Simulation summary

Ir(111) [Fm3̄m]/Sb₂Te₃(0001) [R3̄m] interface / r2SCAN+rVV10 (remark: this method failed a lab check: work of separation) / work of interfacial separation: 1.75 J/m^2